| Formula | Theory | Result |
|---|---|---|
| vapor-phase conversion of ReF₆ and TiCl₄ into ReClF₅ and TiCl₃F by exchange of ligands | ωB97X-D3(BJ) | transition-state entropy at 298 K and 1 bar (relative to the separated reactants, doublet path, step 2 of 2) -173.8 J/(mol K); zero-point contribution to the transition-state enthalpy (relative to the separated reactants, doublet path, step 2 of 2) 7.3 kJ/mol |
| vapor-phase conversion of TaCl₅ and Ga(CH₃)₃ into Ta(CH₃)Cl₄ and Ga(CH₃)₂Cl by exchange of ligands | ωB97X-D3(BJ) | entropy of the singlet transition state for step 1 of 2 relative to the separated reactants at 298 K and 1 bar -166.9 J/(mol K); zero-point part of the activation enthalpy with respect to the separated reactants in step 1 of the 2-step singlet mechanism 4.1 kJ mol⁻¹ |